DFT results

## CoAu2CuSn2 (Immm), -0.75% uniaxial strain along [100]
PBEsol+DMFT results
remark: not the ground state
maximum long-time d-shell magnetic moment in the paramagnetic phase: 0.583 Bohr magnetons
largest instantaneous d-shell magnetic moment: 1.481 Bohr magnetons
QP mass enhancement: 1.653

## AgCo₂Zr₂ (Immm, orthorhombic), ε_biax = -1.5% in the (001) plane
PBEsol+DMFT results
maximum long-time d-shell magnetic moment in the paramagnetic phase: 0.220 Bohr magnetons
largest instantaneous d-shell magnetic moment: 1.452 Bohr magnetons
QP mass enhancement: 1.272

## VZrS₄ (P2/m, monoclinic)
PBEsol+DMFT results
maximum long-time d-shell magnetic moment in the paramagnetic phase: 0.890 Bohr magnetons
largest instantaneous d-shell magnetic moment: 1.893 Bohr magnetons
QP mass enhancement: 1.721

## LiRuF6 (P312), +3% biaxial strain in the (11-20) plane
PBEsol+DMFT results
maximum long-time d-shell magnetic moment in the paramagnetic phase: 2.607 Bohr magnetons
largest instantaneous d-shell magnetic moment: 2.836 Bohr magnetons

## hexagonal close-packed titanium, under uniaxial strain of -1% in the [0001] direction
PBEsol+DMFT results
maximum long-time d-shell magnetic moment in the paramagnetic phase: 0.117 Bohr magnetons
largest instantaneous d-shell magnetic moment: 1.676 Bohr magnetons
QP mass enhancement: 1.200

## Mn₂Sr₂OTe₂F₂ (I4/mmm, tetragonal)
PBEsol+DMFT results
maximum long-time d-shell magnetic moment in the paramagnetic phase: 4.790 Bohr magnetons
largest instantaneous d-shell magnetic moment: 4.812 Bohr magnetons

## CsCl-type PdMn, ε_biax = -1% in the (110) plane
PBEsol+DMFT results
remark: not the ground state
maximum long-time d-shell magnetic moment in the paramagnetic phase: 3.970 Bohr magnetons
largest instantaneous d-shell magnetic moment: 4.047 Bohr magnetons

## FeCo₄Sc₅ (P4/mmm, tetragonal)
PBEsol+DMFT results
maximum long-time d-shell magnetic moment in the paramagnetic phase: 1.742 Bohr magnetons
largest instantaneous d-shell magnetic moment: 2.261 Bohr magnetons
QP mass enhancement: 2.727

## BiMn₂S (C2/m, monoclinic)
PBEsol+DMFT results
maximum long-time d-shell magnetic moment in the paramagnetic phase: 4.052 Bohr magnetons
largest instantaneous d-shell magnetic moment: 4.125 Bohr magnetons

## Heusler Ni₂MgSb
PBEsol+DMFT results
maximum long-time d-shell magnetic moment in the paramagnetic phase: 0.045 Bohr magnetons
largest instantaneous d-shell magnetic moment: 0.865 Bohr magnetons
QP mass enhancement: 1.204

## SnMn (P2₁3, cubic)
PBEsol+DMFT results
maximum long-time d-shell magnetic moment in the paramagnetic phase: 3.323 Bohr magnetons
largest instantaneous d-shell magnetic moment: 3.508 Bohr magnetons

## Cu₄CdCaO₆ (Pmm2, orthorhombic), ε_biax = -3% in the (100) plane
PBEsol+DMFT results
maximum long-time d-shell magnetic moment in the paramagnetic phase: 0.837 Bohr magnetons
largest instantaneous d-shell magnetic moment: 0.935 Bohr magnetons

## PdSrBaO₂Se (I4/mmm, tetragonal)
PBEsol+DMFT results
maximum long-time d-shell magnetic moment in the paramagnetic phase: 0.065 Bohr magnetons
largest instantaneous d-shell magnetic moment: 0.876 Bohr magnetons
QP mass enhancement: 1.048

## CoYC₂ (Amm2, orthorhombic)
PBEsol+DMFT results
maximum long-time d-shell magnetic moment in the paramagnetic phase: 0.147 Bohr magnetons
largest instantaneous d-shell magnetic moment: 1.426 Bohr magnetons
QP mass enhancement: 1.266

## TaPd2 (Cmcm)
PBEsol+DMFT results
maximum long-time d-shell magnetic moment in the paramagnetic phase: 0.014 Bohr magnetons
largest instantaneous d-shell magnetic moment: 0.815 Bohr magnetons
QP mass enhancement: 1.014

## TiZr₂HfN₂ (Pm, monoclinic)
PBEsol+DMFT results
maximum long-time d-shell magnetic moment in the paramagnetic phase: 0.088 Bohr magnetons
largest instantaneous d-shell magnetic moment: 1.490 Bohr magnetons
QP mass enhancement: 1.050